formula & space group & case & method & remark & lowest optical phonon frequency at Γ (imaginary shown as negative) [1/cm] \\
\hline
S & No. 154 & - & r²SCAN & - & 93.48 \\
Ge₃Br₂I₄ & No. 164 & - & LDA & - & 14.79 \\
CoAgAl₂ & No. 123 & -2.4% biaxial strain in the (001) plane & GGA-PBEsol & - & 84.81 \\
BN & No. 187 & - & rev-vdW-DF2 & - & 52.37 \\
SbSe₃ & No. 123 & - & GGA-PBE & - & 40.08 \\
Te-I & - & -0.8% uniaxial strain along [11-20] & PET-OMAD-S+D3(BJ) (machine-learned potential) & doubtful & 47.03 \\
AuAg & No. 123 & - & CHGNet 0.3.0 (machine-learned potential) & - & 68.01 \\
MnPt₃O₈ & No. 12 & - & MACE-MPA-0 (machine-learned potential) & - & 128.5 \\